[PBEsol] Ca2Pd3Zn [R-3m]: DOS within ~0.2 eV of EF = 0.307 states/eV per atom, G_VRH = 40.20 GPa, polycrystalline Young's modulus (Hill) = 105.8 GPa, stiffness matrix element C11 = 163.7 GPa, stiffness matrix element C12 = 61.17 GPa, stiffness matrix element C13 = 62.05 GPa
[HSE06] silver [Fm-3m], -0.8% uniaxial strain along [111]: calculated band-gap energy = 0.0 eV; vs experiment: unstrained Ag (Fm-3m): band gap 0 eV (a metal, no gap)
[PBEsol] Ba2TiPdO6 [Fm-3m]: G_VRH = 98.71 GPa, polycrystalline Young's modulus (Hill) = 248.5 GPa, stiffness matrix element C11 = 300.6 GPa, stiffness matrix element C12 = 106.9 GPa, stiffness matrix element C44 = 99.97 GPa
[r2SCAN] ordered Rb0.5K0.5SbS2 [C2], +1.6% biaxial strain in the (001) plane: calculated band-gap energy = 2.0 eV
[r2SCAN] MgPtPdGa [Pmmm]: DOS within ~0.2 eV of EF = 0.367 states/eV per atom, mean magnitude of the group velocity on the Fermi surface = 7.280 10⁵ m/s, direction-averaged Drude plasma frequency = 7.232 eV, orientation-averaged ρλ product = 9.936 10⁻¹⁶ Ω m²
[SCAN+rVV10] CaZnSn [P4/nmm]: formation energy = -0.6 eV/atom
[GAM] Y6Pd2LiAg3 [I4mm]: DOS within ~0.4 eV of EF = 0.971 states/eV per atom
[MACE-MPA-0 (machine-learned potential)] CdLa2SiO6 [R-3]: stiffness matrix element C44 = 29.99 GPa, ν_VRH = 0.372, longitudinal sound velocity vl (polycrystalline) = 5.332 km s⁻¹, transverse sound velocity vt of the polycrystalline aggregate = 2.408 km s⁻¹, Debye temperature derived from elastic moduli = 347.0 K